Computed values

DD-RSH-CAM run on t-hafnium dioxide, Li incorporated on the Hf sublattice (Li_Hf) finished: distance between Li and its nearest neighbor O in the +2 charge state = 2.01 angstrom, Li dopant offset from the lattice site at q = +2 = 0.44 angstrom, distance between Li and its nearest neighbor O in the +1 charge state = 1.98 angstrom, Li dopant offset from the lattice site at q = +1 = 0.50 angstrom, distance between Li and its nearest neighbor O in the -1 charge state = 1.97 angstrom, Li dopant offset from the lattice site at q = -1 = 0.35 angstrom
HSE06 run on rhombohedral BaTiO3 (R3m), Li on Ba's site finished: distance between Li and its nearest neighbor O in the +3 charge state = 1.98 angstrom, Li dopant offset from the lattice site at q = +3 = 0.62 angstrom, distance between Li and its nearest neighbor O in the +1 charge state = 2.01 angstrom, Li dopant offset from the lattice site at q = +1 = 0.88 angstrom, distance between Li and its nearest neighbor O in the -1 charge state = 2.03 angstrom, Li dopant offset from the lattice site at q = -1 = 0.93 angstrom
DD-RSH-CAM run on yttrium aluminum garnet (Y3Al5O12), Li interstitial (Li_i) finished: distance between Li and its nearest neighbor O in the +1 charge state = 1.79 angstrom, distance between Li and its nearest neighbor O in the 0 charge state = 1.80 angstrom